Computed values

interstitial H near the interface of ZrO2/SiO2 on Si(001), 2.7 Å into the amorphous SiO2 from interface 3, the second interface of SiO2 with ZrO2, bonded to 1 O at charge +1, bonded to 1 Si at charge -1, Fermi level at the VBM of Si, against H2 molecules by HISS (remark: one site in one model; not converged with the cell's size; not checked against measurements) → formation energy (charge -1) 0.90 eV